Simulation summary

crystal	space group	theory	refractive index n from the PBEsol ion-clamped permittivity	energy of the lowest phonon connecting the band edges [meV]
In2GeCl6	Fm-3m	GGA-PBEsol	2.18	2.6